Calculated properties

According to DFT-HSE06, the (101) face of TbPS4 (I41/acd, #142) (terminated by 3 S, with Tb2S2 beneath, from the bulk band edges) (remark: 4f levels left out) has an ionisation energy of 6.6 eV.
According to DFT-r2SCAN, the (10-10) surface of 8H-SiC (P63mc) (ending in half a plane of Si2C2 over Si3C3) has a Si surface-atom displacement along the outward normal, referenced to the slab center of -0.12 angstrom and a C surface-atom displacement along the outward normal, referenced to the slab center of -0.80 angstrom.
At the DFT-HSE06 level, the (011) face of Y2WO6 (P212121, #19) (terminated by a half-occupied layer of O, with O beneath, from the bulk band edges) shows an electron affinity χ of 2.2 eV.
According to DFT-r2SCAN, a pair of Ni_Zn and Zn_Ni antisite defects in PrNiZn (P-62m, #189) (charge: 0) has an antisite pair formation energy (nearby sites) of 0.65 eV.